Computed values

transition-state theory on rev-vdW-DF2//r2SCAN+rVV10 predicts that bis(ethylbenzene)molybdenum adsorbed on a full inhibitor layer of bis(dimethylamino)dimethylsilane (bound by SiMe2(NMe2)2 + H* → SiC4H12N* + C2H7N; 2.1 per nm²) on a-SiO2 with an OH site density of 4.1 sites/nm² (1.45 nm² surface unit cell) (remark: not checked against measurements; one patch of a glass that a learned potential made; the slab has a lower form; with estimated vibrations) has a log10(k_des/s⁻¹) for molecular desorption at 150 °C of 12.5.